Calculations on a single Si adatom on C11b MoSi2(103) with mixed Mo/Si termination (bulk-terminated surface) with PBEsol + transition-state theory with r2SCAN vibrations (remark: the same calculation in r2SCAN missed its lab check on pure metals' adatoms; this ideal face wouldn't be stable in equilibrium) yield a log10 of the defect's own diffusion coefficient in cm²/s at 300 °C (along [010]) of -7.9.